First-principles data

lone Co adatom on the Pt-alloyed Mo(110) surface, with Pt in 25% of top-layer sites
functional: r²SCAN+rVV10
remark: functionals disagree on its spin; the added element's arrangement is assumed
distance to the nearest Mo atom (at the easiest hop's saddle): 2.32 Å
height above the clean surface's outermost atom (at the easiest hop's saddle): 1.82 Å
Bader charge (at the easiest hop's saddle): -0.13 e
magnitude of its Hirshfeld spin moment (at the easiest hop's saddle): 1.86 μB